Computed values

crystal	symmetry	method	mean atomic volume [Å3/atom]
CdMg$_3$ZnS$_2$Te$_3$	Cm	r2SCAN+rVV10	28.0